Computed values

orthorhombic dicobalt silicide; LDA; density of states within about 0.4 eV of the Fermi level 1.013 states/eV per atom; spin polarisation near the Fermi level -3.70 %; largest spin moment on one atom 0.203 μB
Sn₂GaIn₉ (P4/mmm), neutral interstitial gallium, 24-atom cell; PBEsol (remark: doubtful: a label or description may not fit the structure that was computed); density of states within about 0.4 eV of the Fermi level 0.452 states/eV per atom
In₃Ag₅ (Cmmm); r2SCAN; density of states within about 0.4 eV of the Fermi level 0.299 states/eV per atom
Mo₃NbTa₄ (Pmmm); HSE06; density of states within about 0.4 eV of the Fermi level 0.806 states/eV per atom
Ni₂CoMgN (P4/mmm), neutral cobalt monovacancy, 30-atom cell; HSE06; density of states within about 0.4 eV of the Fermi level 0.233 states/eV per atom; spin polarisation near the Fermi level -13.08 %; net spin moment of the cell 10.53 μB; largest spin moment on one atom 1.795 μB
Pd₄ZrMg₃ (P4/mmm), neutral magnesium monovacancy (8-fold site), 32-atom cell; r2SCAN; density of states within about 0.4 eV of the Fermi level 0.483 states/eV per atom
CoMnV₆ (P4/mmm), neutral manganese antisite on the cobalt site, 32-atom cell; PBEsol; density of states within about 0.4 eV of the Fermi level 0.891 states/eV per atom
PdBaSb₂ (P2₁/m), neutral barium monovacancy, 32-atom cell; PBEsol; density of states within about 0.4 eV of the Fermi level 0.405 states/eV per atom
GaRh₂Hf (P4/mmm); HSE06; density of states within about 0.4 eV of the Fermi level 0.328 states/eV per atom
2H-TaS2 (P63/mmc), Hf substituting for Ta, 7.14% Hf; LDA (remark: doubtful: the cells may differ in a second way, such as a distortion that only some of them made, so their differences needn't come from the stated change); density of states within about 0.4 eV of the Fermi level 0.615 states/eV per atom
CuCoRu₂ (P6̄m2); SOGGA; density of states within about 0.4 eV of the Fermi level 1.116 states/eV per atom; spin polarisation near the Fermi level 11.61 %; largest spin moment on one atom 0.798 μB
Cu₈Pt₂Rh (C2/m); HSE06; density of states within about 0.4 eV of the Fermi level 0.260 states/eV per atom
AlCoSi (F4̄3m), neutral silicon monovacancy, 24-atom cell; HSE06; density of states within about 0.4 eV of the Fermi level 0.448 states/eV per atom
ScYSb₂ (P3̄m1), neutral interstitial antimony, 36-atom cell; PBEsol; density of states within about 0.4 eV of the Fermi level 0.303 states/eV per atom
Y2Pd3Pt3Si (P1); PBEsol; density of states within about 0.4 eV of the Fermi level 0.308 states/eV per atom
TiTa2NbC3 (R3m), neutral Ti-on-Ta antisite (site 1 of 2), 28-atom cell; BLYP; density of states within about 0.4 eV of the Fermi level 0.522 states/eV per atom
Ir₄Ti₄Zr₅ (I4/m); LDA; density of states within about 0.4 eV of the Fermi level 1.048 states/eV per atom
Ta2Si (I4/mcm), Sn substituting for Si, 1 in 8; r2SCAN-L; density of states within about 0.4 eV of the Fermi level 0.599 states/eV per atom
ZnPt₃Sr₂Ge₄ (C222); BEEF-vdW; density of states within about 0.4 eV of the Fermi level 0.425 states/eV per atom
AgPtZr₄ (P4/mmm), neutral platinum antisite on the silver site, 24-atom cell; r2SCAN; density of states within about 0.4 eV of the Fermi level 0.616 states/eV per atom
Pd₇MgAs₂Te₂ (I4/mmm), chlorine replacing tellurium, 1 in 4; HSE06; density of states within about 0.4 eV of the Fermi level 0.355 states/eV per atom
ZrTiPd2 (P4/mmm); r2SCAN+SOC; density of states within about 0.4 eV of the Fermi level 0.955 states/eV per atom
A15 Mo3Pt (Pm-3n), As substituting for Pt, 6.25% As; PBEsol; density of states within about 0.4 eV of the Fermi level 0.955 states/eV per atom
ZrIrIn5 (P4/mmm), neutral In vacancy (11-fold site), 28-atom cell; PBEsol; density of states within about 0.4 eV of the Fermi level 0.404 states/eV per atom